Compound & Space group & Case & Method & Remark & Result \\
\hline
Si dangling bond back-bonded to two Si and one O near the HfO₂/Si(001) interface & - & 0.4 Å into the Si from interface 1, the upper (001) face of Si against HfO2, total charge 0, reaction: Si-H → bare Si + H in a nearby bond & HISS + transition-state theory with a kT/h prefactor & one path at one site in one model; the same calculation in HSE06 missed its lab check & log10(kf/s⁻¹) with zero-point energy correction at 125 °C -25.3; log10(kf/s⁻¹) with zero-point energy correction at 400 °C -9.5 \\
reactant complex of the gas-phase reaction Hf(CH3O)3Cp + SiH(OSiH3)3 → HfH(CH3O)3 + Si(OSiH3)3(cyclo[CHCHCHCHCH]) & - & singlet; second reactant: a molecular model of a hydride; surface modeled: silica & ωB97X-D3(BJ) & - & ΔS with respect to the free reactants at 298 K and 1 bar -241.7 J/(mol K); length of the additional Hf-O bond between the two reactants 2.27 Å; Mayer bond order of the additional Hf–O bond between the two reactants 0.31; length of the additional O-Si bond between the two reactants 1.92 Å; Mayer bond order of the additional O–Si bond between the two reactants 0.55; sum of Hirshfeld charges on the atoms of the first reactant 0.20 e \\
zinc-blende gallium(III) arsenide & F4̄3m & Sn–N defect pair (Sn_Ga–N_As), most favourable atomic arrangement for each defect charge & DD-r²SCAN & - & relaxation volume in charge state 0 -13.4 Å^3; slope of the defect formation energy versus biaxial strain in the (001) plane (tensile positive) for charge state 0 72 meV/%; strain derivative of the defect formation energy for uniaxial stress along [110] (tensile strain positive), charge state 0, minimum over defect orientations 9 meV/%; strain derivative of the defect formation energy for uniaxial stress along [110] (tensile strain positive), charge state 0, maximum over defect orientations 62 meV/% \\
rutile germania & - & substitutional Au on the Ge site (Au_Ge), charge -1, spin 1, about D2h symmetry, nucleus: Ge with 6 O at 1.82 to 1.94 Å, 2.92 Å from the atom with the most spin, mean of 2 alike & HSE06 & the isotropic part lacks core polarization & ⁷³Ge principal hyperfine coupling constant of smallest magnitude 4.43 MHz; ⁷³Ge hyperfine principal value A2 (ordered by magnitude) 4.61 MHz; germanium-73 hyperfine interaction along the principal axis of strongest coupling 4.72 MHz \\